Ga4Sb3As (#215) by HSE06 (remark: with a gap too narrow to bar tunnelling) => drain-induced barrier lowering of the n-type transistor 57 mV/V, subthreshold swing of the n-type transistor 69 mV per decade